PbBr2 in Fm-3m by DFT (PBEsol) => density ρ 6.340 g/cm^3, ⟨d_NN⟩ 3.149 Å, a 7.272 Å, mean bond length between the Br site and its 4 nearest neighbours 3.149 Å [observed: PbBr2 (Pnma): density 6.66 g/cm³ (given as specific gravity)]
CaF2 in Fm-3m, +4.5% equibiaxial strain in (001) by DFT (PBEsol) => density ρ 3.042 g/cm^3, ⟨d_NN⟩ 2.403 Å, minimum distance from Ca to its nearest neighbors 2.403 Å, longest Ca–X distance (X = first-shell neighbor) 2.403 Å, out-of-plane strain normal to (001) -2.224 % [observed: unstrained CaF2 (Fm-3m): density 3.18 g/cm³ (natural)]
WVC2 in P-6m2 by DFT (r2SCAN) => density ρ 9.487 g/cm^3, ⟨d_NN⟩ 2.040 Å, a 3.534 Å, unit cell dimension c 4.189 Å, mean bond length between the V site and its 4 nearest neighbours 2.054 Å
cubic Ca2Ge by DFT (PBEsol) => density ρ 2.815 g/cm^3, ⟨d_NN⟩ 3.082 Å, a 7.117 Å, mean bond length between the Ca site and its 4 nearest neighbours 3.082 Å